{"compound": "amorphous In-Zn mixed oxide with a molar In-to-Zn ratio of 1:5", "system": "Zn atom (bonded to 4 O; 3.78 Å from the defect) at an O vacancy holding one H (charge -1; as H on metal; the missing O was bonded to 1 In and 3 Zn; nearest metals Zn at 1.7 Å, Zn at 1.9 Å, In at 2.1 Å, Zn at 2.6 Å and Zn at 2.9 Å)", "method": "DFT (r2SCAN)", "remark": "not checked against measurements; a learned potential made the glass; it may ionize in a larger cell; metals trap two of the electrons, and in HSE06 such forms are almost never as stable as charge +1; without the cell's charged background, about 0.2 eV higher per unit of positive charge; with the core hole its sign may differ", "initial-state Zn 1s binding-energy shift (relative to its element's mean in the defect-free film) [eV]": -0.11, "initial-state Zn 1s binding-energy shift (relative to the same atom without the defect) [eV]": -0.16}
{"compound": "amorphous Ga-Zn mixed oxide with a molar Ga-to-Zn ratio of 1:2", "system": "Zn atom (bonded to 5 O; 3.64 Å from the defect) at an O vacancy holding one H (charge -1; as H on metal; the missing O was bonded to 1 Ga and 3 Zn; nearest metals Zn at 1.7 Å, Ga at 1.9 Å, Zn at 1.9 Å, Zn at 2.0 Å and Zn at 3.5 Å)", "method": "DFT (r2SCAN)", "remark": "not checked against measurements; a learned potential made the glass; it may ionize in a larger cell; metals trap two of the electrons, and in HSE06 such forms are almost never as stable as charge +1; without the cell's charged background, about 0.2 eV higher per unit of positive charge; with the core hole its sign may differ", "initial-state Zn 1s binding-energy shift (relative to its element's mean in the defect-free film) [eV]": -0.61, "initial-state Zn 1s binding-energy shift (relative to the same atom without the defect) [eV]": -0.04}